DFT results

alpha-quartz GeO2, titanium at the germanium position (Ti_Ge), charge +1, spin 1/2, about C1 symmetry; hybrid DFT (HSE06) (remark: a lower, rearranged state exists); net spin magnetization summed over all Ge sites: -0.01 electrons; net spin magnetization summed over all O sites: 1.05 electrons; net spin magnetization summed over all Ti sites: -0.04 electrons